Ba2Cu3Ge5 (space group Ibam) / r2SCAN / interband imaginary permittivity ε″ at 0.5 eV: 79 / interband imaginary permittivity ε″ at 0.75 eV: 44 / interband imaginary permittivity ε″ at 1 eV: 33 / interband imaginary permittivity ε″ at 1.25 eV: 19 / interband imaginary permittivity ε″ at 1.5 eV: 18 / interband imaginary permittivity ε″ at 2 eV: 17
KO$_{14}$P$_{4}$V$_{2}$ (space group P$\bar{1}$) / r2SCAN+U / number of 2p electrons per oxygen atom in filled states: 5.0 / DOS-weighted average of E − E$_{F}$ over occupied O 2p states: -4.70 eV
Cs2NbSeS2 (space group C2/m) / r2SCAN+rVV10 / electron m* at 17° relative to [101]: 1.0 m0 / electron effective mass m$_{e}$* along the b direction: 2.3 m0 / electron m* at 5° relative to [10$\bar{1}$]: 3.0 m0
NiZn$_{16}$Zr$_{2}$ (space group R3m) / r2SCAN / Zr 4d PDOS at E$_{F}$ (states/eV/Zr atom): 1.08 / Ni 3d PDOS at E$_{F}$ (states/eV/Ni atom): 0.63 / Zn 3d PDOS at E$_{F}$ (states/eV/Zn atom): 0.007
Ba3O2S (space group P-3m1) / r2SCAN / electron effective mass for density of states calculations: 1.2 m0 / effective conduction band density of states (300 K): 3.2e+19 cm⁻³ / gap to the next-higher conduction band: 1.58 eV / hole mass: 2.0 m0 / valence band DOS mass: 3.6 m0 / valence-band effective DOS at 300 K: 1.7e+20 cm⁻³
AlBa$_{2}$InSe$_{5}$ (space group Cmc2$_{1}$) / r2SCAN+rVV10 / formation enthalpy: -1.58 eV/atom
In$_{6}$Mg$_{5}$Sn (space group Immm) / r2SCAN / interband imaginary permittivity ε″ at 0.5 eV: 162 / interband imaginary permittivity ε″ at 0.75 eV: 84 / interband imaginary permittivity ε″ at 1 eV: 64 / interband imaginary permittivity ε″ at 1.25 eV: 57 / interband imaginary permittivity ε″ at 1.5 eV: 46 / interband imaginary permittivity ε″ at 2 eV: 19
InPdRhZr (space group F$\bar{4}$3m) / r2SCAN / plasma energy ħω_p: 4.46 eV / root-mean-square Fermi velocity: 4.51 ×10⁵ m/s / λ × ρ$_{0}$: 11.6 ×10⁻¹⁶ Ω m²